[HSE06] rhombohedral Fe4CoGe2 (R-3m, rhombohedral), Co_Fe^× (next to 3 Co, 7 Fe and 4 Ge), periodic cell with 28 atoms (remark: doubtful: the run may have ended in a false, metastable or unconverged electronic or spin state): D(E) averaged from about 0.4 eV below to about 0.4 eV above EF = 0.304 states/eV per atom, spin polarization near EF = -32.37 %, total spin moment per cell = 49.36 Bohr magnetons
[LDA] hexagonal TiCoSi (P-62m, hexagonal), Mn_Ti, doped with 16.7% manganese: D(E) averaged from about 0.4 eV below to about 0.4 eV above EF = 0.797 states/eV per atom, spin polarization near EF = -4.97 %, total spin moment per cell = 2.232 Bohr magnetons, maximum site-projected spin moment = 1.759 Bohr magnetons
[vdW-DF-cx] trigonal Y3Ir2NiAl3 (P31m, trigonal): D(E) averaged from about 0.4 eV below to about 0.4 eV above EF = 0.630 states/eV per atom
[HISS] tetragonal Al3N2As (I-4m2, tetragonal), Se_As, 20% Se-doped, at a (001) biaxial strain of -0.75% (ordered structure's axes): D(E) averaged from about 0.4 eV below to about 0.4 eV above EF = 0.090 states/eV per atom
[r2SCAN] tetragonal Ti4MoAl3 (P4/mmm, tetragonal), Pb_Al (site 2 of 3), 1/12 substitution: D(E) averaged from about 0.4 eV below to about 0.4 eV above EF = 0.757 states/eV per atom
[BEEF-vdW] PbOsO3 (I41/amd), neutral Os interstitial, 40-atom cell: D(E) averaged from about 0.4 eV below to about 0.4 eV above EF = 0.547 states/eV per atom
[HSE06] Nb5Si3 (I4/mcm), Au substituting for Nb (11-fold site), 5% Au: D(E) averaged from about 0.4 eV below to about 0.4 eV above EF = 0.317 states/eV per atom
[vdW-DF] monoclinic TaWSSe3 (Cm, monoclinic): D(E) averaged from about 0.4 eV below to about 0.4 eV above EF = 0.370 states/eV per atom
[r2SCAN] tetragonal AgIn4 (I4/mmm, tetragonal), V_In^× (next to 4 Ag and 8 In), periodic cell with 25 atoms (remark: doubtful): D(E) averaged from about 0.4 eV below to about 0.4 eV above EF = 0.407 states/eV per atom
[HSE06] hexagonal ordered Hf0.5Ti0.5Te (P-62m, hexagonal): D(E) averaged from about 0.4 eV below to about 0.4 eV above EF = 0.208 states/eV per atom, formation energy referenced to the P-6m2 phases of TiTe and HfTe = 18.10 meV atom⁻¹
[PBEsol] Ruddlesden-Popper Sr3Mn2O7, V_O^× (site 2 of 3), periodic cell with 48 atoms (remark: not the ground state; doubtful: the moment doesn't fit the electron count, so bands are partly filled on this k-mesh): D(E) averaged from about 0.4 eV below to about 0.4 eV above EF = 0.121 states/eV per atom, spin polarization near EF = 61.76 %, total spin moment per cell = 25.85 Bohr magnetons, maximum site-projected spin moment = 2.736 Bohr magnetons
[PBEsol] tetragonal Ta3IrRu3Al (I4mm, tetragonal): D(E) averaged from about 0.4 eV below to about 0.4 eV above EF = 0.594 states/eV per atom
[WC] cubic MgScRh4 (F-43m, cubic): D(E) averaged from about 0.4 eV below to about 0.4 eV above EF = 0.862 states/eV per atom
[r2SCAN-L] ZrTi2SnSe8 (C2/m): D(E) averaged from about 0.4 eV below to about 0.4 eV above EF = 0.241 states/eV per atom
[r2SCAN] tetragonal BaMnFeP2 (I-4m2, tetragonal), As_P, 1/10 substitution (remark: doubtful): D(E) averaged from about 0.4 eV below to about 0.4 eV above EF = 0.429 states/eV per atom, spin polarization near EF = 62.10 %, total spin moment per cell = 4.91 Bohr magnetons, maximum site-projected spin moment = 3.648 Bohr magnetons
[r2SCAN+SOC] Sr2Au4AgZn3 (P-4m2): D(E) averaged from about 0.4 eV below to about 0.4 eV above EF = 0.362 states/eV per atom
[OFR2] tetragonal ScRu2Ge2 (I4/mmm, tetragonal), Ga_Ge, doped with 10% gallium: D(E) averaged from about 0.4 eV below to about 0.4 eV above EF = 0.566 states/eV per atom
[r2SCAN-L] orthorhombic ordered Si1.5Ge0.5C (Pmn21, orthorhombic), C_i^×, periodic cell with 24 atoms: D(E) averaged from about 0.4 eV below to about 0.4 eV above EF = 0.137 states/eV per atom
[r2SCAN] BaOsO3 (Pm-3m), Ru substituting for Os, 1 in 7: D(E) averaged from about 0.4 eV below to about 0.4 eV above EF = 0.327 states/eV per atom, spin polarization near EF = -29.07 %, total spin moment per cell = 13.21 Bohr magnetons, maximum site-projected spin moment = 1.088 Bohr magnetons
[r2SCAN+SOC] orthorhombic YRhPt (Imma, orthorhombic), V_Y^×, periodic cell with 36 atoms: D(E) averaged from about 0.4 eV below to about 0.4 eV above EF = 0.686 states/eV per atom
[r2SCAN+SOC] monoclinic Zr7TaC4N4 (Pm, monoclinic), Hf_Zr (site 5 of 7), doped with 7.14% hafnium: D(E) averaged from about 0.4 eV below to about 0.4 eV above EF = 0.289 states/eV per atom
[PBEsol] orthorhombic Ba3Mg4Au4 (Immm, orthorhombic), V_Ba^× (14-fold site), periodic cell with 33 atoms: D(E) averaged from about 0.4 eV below to about 0.4 eV above EF = 0.517 states/eV per atom
[PBEsol] tetragonal Nb5MoSn2 (P-4m2, tetragonal), vanadium replacing Nb (site 1 of 2), doped with 5% vanadium: D(E) averaged from about 0.4 eV below to about 0.4 eV above EF = 1.002 states/eV per atom
[r2SCAN] orthorhombic Sc3S4 (Cmmm, orthorhombic): D(E) averaged from about 0.4 eV below to about 0.4 eV above EF = 0.284 states/eV per atom